DFT results

B2GP-PLYP-D3(BJ)//ωB97X-D3(BJ) predicts that dissociative electron capture by gaseous BHFCl to give BHF + Cl⁻ (remark: not checked against measurements) has a thermochemical threshold at 0 K of 1.72 eV.
ωB97M-V//ωB97X-D3(BJ) predicts that the gas-phase dissociative ionization e⁻ + Ge(O)Me2 → Ge(O)Me⁺ + CH3 + 2 e⁻ (remark: not checked against measurements) has a thermochemical threshold at 0 K of 10.90 eV.
r2SCAN-D4//ωB97X-D3(BJ) gives the gas-phase ion-pair formation e⁻ + nPrSH → CH2CH2SH⁺ (rearranged) + CH3⁻ + e⁻ (parent molecule: 1-propanethiol) (remark: not checked against measurements) a thermochemical threshold at 0 K of 10.29 eV.
CCSD(T)//ωB97X-D3(BJ) predicts that the gas-phase dissociative electron attachment e⁻ + TiHCl3 → TiCl3⁻ + H (remark: not checked against measurements; some of this molecule's thresholds have a large triples correction) has a thermochemical threshold at 0 K of 0.30 eV.
CCSD(T)//ωB97X-D3(BJ) gives the gas-phase electron–SiHBr collision process yielding the SiBr⁺ fragment ion, a neutral H atom and 2 free electrons (remark: not checked against measurements) a thermochemical threshold at 0 K of 10.34 eV.
ωB97M-V//ωB97X-D3(BJ) gives the gas-phase dissociative ionization e⁻ + RhCp(C2H4)2 → Rh(C2H4)2 + Cp⁺ + 2 e⁻ (remark: not checked against measurements) a thermochemical threshold at 0 K of 11.65 eV.
r2SCAN-D4//ωB97X-D3(BJ) predicts that dissociative electron ionisation of an isolated POCl molecule giving neutral PCl, O⁺ and 2 outgoing electrons (remark: not checked against measurements) has a thermochemical threshold at 0 K of 20.11 eV.
CCSD(T)//ωB97X-D3(BJ) gives the polar dissociation of an isolated Rh(SiH3)(CO) molecule to Rh(CO)⁺ and SiH3⁻ by electron impact (remark: not checked against measurements; some of this molecule's thresholds have a large triples correction) a thermochemical threshold at 0 K of 9.47 eV.